Simulation summary

Within r2SCAN, with the LDA for the positron, cubic Ni$_{2}$GeO$_{4}$ (Fd$\bar{3}$m, #227) is found to have a lifetime of delocalized positrons in the perfect lattice of 128 ps. Within two-component LDA, cubic Er$_{2}$Mn$_{2}$O$_{7}$ (Fd$\bar{3}$m, #227) is found to have a lifetime of delocalized positrons in the perfect lattice of 134.4 ps. cubic ordered Cd$_{0.25}$Zn$_{0.75}$Se (P$\bar{4}$3m, #215) was studied in r2SCAN, with the LDA for the positron, where its lifetime of delocalized positrons in the perfect lattice equals 241 ps. Within r2SCAN, with the LDA for the positron, Y3GaO (Cmcm) is found to have a lifetime of delocalized positrons in the perfect lattice of 179.2 ps. tetragonal ScPd$_{6}$Bi (P4/mmm, #123) (vacancy: Pd2) was studied in r2SCAN, with the LDA for the positron, where its lifetime of delocalized positrons in the perfect lattice equals 113 ps and its share of the positron within 2 Å of the missing Pd2 equals 72 %. Within r2SCAN, with the LDA for the positron, Ti2Rh5Ga (Pbam) is found to have a lifetime of delocalized positrons in the perfect lattice of 104 ps. tetragonal Ba$_{2}$YO$_{4}$ (I4/mmm, #139) was studied in r2SCAN, with the LDA for the positron, where its lifetime of delocalized positrons in the perfect lattice equals 179.6 ps. tetragonal FeAlSi (I4mm, #107) was studied in r2SCAN, with the LDA for the positron, where its lifetime of delocalized positrons in the perfect lattice equals 113.6 ps.